compound; symmetry; method; remark; electron band mass [mₑ]
ScSb3Se4TeS; Pm; HSE06+D3(BJ); -; 0.55
CaGa2Se2Te2; Cccm; HSE06; -; 0.33
ordered In1.5Al0.5O3; R3; PBEsol; -; 0.21
Ca3LaY3O9; R3; MVS; -; 0.58
LiGaS2; I-42d; r²SCAN+rVV10; -; 0.36
KRhS2; R-3m; TASK; -; 0.57
FrK3Cl4; Cmmm; HISS+SOC; -; 0.43
Mg7S2Se3Te2; R3m; r2SCAN; -; 0.24
AlAsSnSe; P3m1; r²SCAN+D3(BJ); -; 0.14
MgCdVO4; Cm; r²SCAN+D3(BJ); doubtful; 1.57
RbCsZnO2; I4mm; r2SCAN; -; 0.55
BaZrSi2O7; C2; MGGAC; -; 2.58